Calculated properties

As₂O₂Sr₂Zn₃ (space group I4/mmm) by hybrid DFT (HSE06) -> calculated band gap 1.50 eV
francium yttrium indium chloride (Fr₂YInCl₆) (space group Fm3̄m) by hybrid DFT (HSE06) -> calculated band gap 4.00 eV
sodium gold telluride (NaAuTe) (space group P6₃/mmc) by hybrid DFT (HSE06) -> calculated band gap 0.00 eV
ClCrNdO₄ (space group C2/m) by hybrid DFT (HSE06) (remark: 4f levels left out) -> calculated band gap 2.71 eV
(VO)2F4·3H2O (space group C2/c) by hybrid DFT (HSE06) -> calculated band gap 4.54 eV
In₂P₂S₆ (space group Pc) by hybrid DFT (HSE06) -> calculated band gap 1.26 eV
cadmium beryllium fluoride (CdBe₂F₆) (space group C2/c) by hybrid DFT (HSE06) -> calculated band gap 7.34 eV
lanthanum gadolinium chloride (LaGdCl₃) (space group C2/m) by hybrid DFT (HSE06) -> calculated band gap 0.81 eV
Ca-Mg-Ag compound Ca₂Mg₅Ag₅ (space group Pmmm) by DFT (r2SCAN) -> calculated band gap 0.00 eV
Br₂Cs₂F₄U (space group Immm) by hybrid DFT (HSE06) -> calculated band gap 3.73 eV
magnesium manganese gallium selenide (MgMnGa₄Se₈) (space group P4̄) by hybrid DFT (HSE06) -> calculated band gap 2.84 eV
thallium neptunium sulfide (Tl₃NpS₃) (space group P2₁/m) by hybrid DFT (HSE06) -> calculated band gap 0.43 eV
Cl₂LaO₂Pm (space group P4mm) by hybrid DFT (HSE06) (remark: 4f levels left out) -> calculated band gap 5.84 eV
vanadium iron ruthenium antimonide (V₂FeRuSb₂) (space group Pm) by hybrid DFT (HSE06) -> calculated band gap 0.00 eV
BrO₄Yb₃ (space group Cmcm) by hybrid DFT (HSE06) -> calculated band gap 4.51 eV
Co-Ni-Ir compound Co₃Ni₂Ir₂ (space group C2/m) by DFT (r2SCAN) -> calculated band gap 0.00 eV